DFT results

Q: What does DFT-PBEsol give for Ga₃Al₄P₃As₄ in R3m?
A: The hole eff. mass (directional harmonic avg.) is 0.225 m_0, the G_VRH is 44.03 GPa, the Young's modulus E in the Hill approximation is 111.0 GPa, the elastic stiffness coefficient c11 is 144.3 GPa and the elastic stiffness coefficient c12 is 47.98 GPa.

Task: estimate the DFT-PBEsol result for LaZn₂Al₂ intermetallic in P4/mmm.
Answer: ρλ perpendicular to the c-axis 17.11 10⁻¹⁶ Ω m², ρλ figure of merit for c-axis transport 24.31 10⁻¹⁶ Ω m², ν_VRH 0.193, longitudinal sound speed in the polycrystalline material 5.479 km s⁻¹, polycrystalline transverse sound velocity 3.378 km s⁻¹ and Debye temperature (elastic) 413.4 K

Q: What does DFT (r2SCAN) give for Si₇C in Pmm2 (+1.2% uniaxial strain along [010])?
A: The maximum distance from Si to its first-shell neighbors is 2.421 Å and the mean strain normal to the load axis is -0.317 %.

Task: estimate the DFT-PBEsol result for TiMoCu intermetallic in P4/nmm (+0.75% biaxial strain in the (100) plane).
Answer: atomic volume 14.3 Å^3/atom